Calculated properties

an isolated pair of neutral O and K atoms, lowest electronic state found, relative to the separate atoms
functional: scalar-relativistic r2SCAN
remark: not checked against measurements
interaction energy (0.35 Å apart): 997.1 eV
interaction energy (0.4 Å apart): 725.5 eV
interaction energy (0.45 Å apart): 546.3 eV
interaction energy (0.5 Å apart): 417.4 eV
interaction energy (0.6 Å apart): 237.1 eV
interaction energy (0.7 Å apart): 132.0 eV

isolated neutral K–Bi atom pair, state: lowest found, energy reference: free atoms
functional: scalar-relativistic Hartree-Fock
remark: not checked against measurements
interaction energy (0.7 Å apart): 759.4 eV
interaction energy (0.8 Å apart): 470.9 eV
interaction energy (0.9 Å apart): 306.2 eV
interaction energy (1 Å apart): 205.8 eV

isolated neutral As–Ta atom pair, state: lowest found, energy reference: free atoms
functional: scalar-relativistic LDA
remark: not checked against measurements; lacks spin-orbit coupling, which matters here
interaction energy (1 Å apart): 181.0 eV
interaction energy (1.1 Å apart): 113.7 eV
interaction energy (1.2 Å apart): 71.51 eV
interaction energy (1.3 Å apart): 45.05 eV
interaction energy (1.4 Å apart): 27.83 eV
interaction energy (1.5 Å apart): 16.31 eV

isolated neutral P–Lu atom pair, state: lowest found, energy reference: free atoms
functional: scalar-relativistic r2SCAN
remark: not checked against measurements
interaction energy (0.25 Å apart): 9972.5 eV
interaction energy (0.3 Å apart): 6317.2 eV
interaction energy (0.35 Å apart): 4213.2 eV
interaction energy (0.4 Å apart): 2926.5 eV
interaction energy (0.45 Å apart): 2083.7 eV
interaction energy (0.5 Å apart): 1503.0 eV

isolated neutral La–Ta atom pair, state: lowest found, energy reference: free atoms
functional: scalar-relativistic PBE0
remark: not checked against measurements; lacks spin-orbit coupling, which matters here
interaction energy (1.1 Å apart): 192.4 eV
interaction energy (1.2 Å apart): 123.8 eV
interaction energy (1.3 Å apart): 79.41 eV
interaction energy (1.4 Å apart): 50.57 eV
interaction energy (1.5 Å apart): 31.14 eV
interaction energy (1.6 Å apart): 18.32 eV

isolated neutral Ni–Pd atom pair, state: lowest found, energy reference: free atoms
functional: scalar-relativistic PBE0
remark: not checked against measurements
interaction energy (0.3 Å apart): 8170.0 eV
interaction energy (0.35 Å apart): 5487.7 eV
interaction energy (0.4 Å apart): 3804.1 eV
interaction energy (0.45 Å apart): 2727.6 eV
interaction energy (0.5 Å apart): 1999.5 eV
interaction energy (0.6 Å apart): 1043.8 eV

isolated neutral P–Au atom pair, state: lowest found, energy reference: free atoms
functional: scalar-relativistic ωB97M-V
remark: not checked against measurements
interaction energy (1.2 Å apart): 49.99 eV
interaction energy (1.3 Å apart): 30.76 eV
interaction energy (1.4 Å apart): 18.45 eV
interaction energy (1.5 Å apart): 10.48 eV
interaction energy (1.6 Å apart): 5.326 eV
interaction energy (1.8 Å apart): -0.015 eV

isolated neutral Ni–Te atom pair, state: lowest found, energy reference: free atoms
functional: scalar-relativistic Hartree-Fock
remark: not checked against measurements
interaction energy (2.2 Å apart): 0.342 eV

isolated neutral Ca–Ti atom pair, state: lowest found, energy reference: free atoms
functional: scalar-relativistic LDA
remark: not checked against measurements
interaction energy (0.5 Å apart): 894.7 eV
interaction energy (0.6 Å apart): 528.3 eV
interaction energy (0.7 Å apart): 312.5 eV
interaction energy (0.8 Å apart): 183.5 eV
interaction energy (0.9 Å apart): 114.8 eV
interaction energy (1 Å apart): 75.69 eV

isolated neutral Cl–Ge atom pair, state: lowest found, energy reference: free atoms
functional: scalar-relativistic CCSD(T)
remark: not checked against measurements
interaction energy (1.5 Å apart): 6.284 eV
interaction energy (1.6 Å apart): 2.142 eV
interaction energy (1.8 Å apart): -2.135 eV
interaction energy (2 Å apart): -3.630 eV

an isolated pair of neutral Cr and Pb atoms, lowest electronic state found, relative to the separate atoms
functional: scalar-relativistic r2SCAN
remark: not checked against measurements; lacks spin-orbit coupling, which matters here
interaction energy (1 Å apart): 191.1 eV
interaction energy (1.1 Å apart): 127.7 eV
interaction energy (1.2 Å apart): 85.90 eV
interaction energy (1.3 Å apart): 57.48 eV
interaction energy (1.4 Å apart): 38.16 eV
interaction energy (1.5 Å apart): 24.90 eV

isolated neutral Li–Cu atom pair, state: lowest found, energy reference: free atoms
functional: scalar-relativistic r2SCAN
remark: not checked against measurements
interaction energy (0.07 Å apart): 10675.8 eV
interaction energy (0.1 Å apart): 6258.8 eV
interaction energy (0.125 Å apart): 4375.0 eV
interaction energy (0.15 Å apart): 3199.0 eV
interaction energy (0.2 Å apart): 1841.0 eV
interaction energy (0.25 Å apart): 1128.3 eV

isolated neutral P–As atom pair, state: lowest found, energy reference: free atoms
functional: scalar-relativistic Hartree-Fock
remark: not checked against measurements
interaction energy (1.1 Å apart): 56.16 eV
interaction energy (1.2 Å apart): 36.67 eV
interaction energy (1.3 Å apart): 22.99 eV
interaction energy (1.4 Å apart): 13.58 eV
interaction energy (1.5 Å apart): 7.305 eV
interaction energy (1.6 Å apart): 3.299 eV

an isolated pair of neutral Ca and Sb atoms, lowest electronic state found, relative to the separate atoms
functional: scalar-relativistic CCSD(T)
remark: not checked against measurements; less sure, as one determinant describes the pair poorly
interaction energy (2.6 Å apart): -0.213 eV

an isolated pair of neutral Al and Zr atoms, lowest electronic state found, relative to the separate atoms
functional: scalar-relativistic Hartree-Fock
remark: not checked against measurements
interaction energy (0.5 Å apart): 1058.6 eV
interaction energy (0.6 Å apart): 591.3 eV
interaction energy (0.7 Å apart): 357.8 eV
interaction energy (0.8 Å apart): 233.9 eV
interaction energy (0.9 Å apart): 159.7 eV
interaction energy (1 Å apart): 109.1 eV

an isolated pair of neutral Mg and I atoms, lowest electronic state found, relative to the separate atoms
functional: scalar-relativistic PBE0
remark: not checked against measurements
interaction energy (0.5 Å apart): 1213.6 eV
interaction energy (0.6 Å apart): 716.6 eV
interaction energy (0.7 Å apart): 446.0 eV
interaction energy (0.8 Å apart): 275.9 eV
interaction energy (0.9 Å apart): 172.9 eV
interaction energy (1 Å apart): 111.8 eV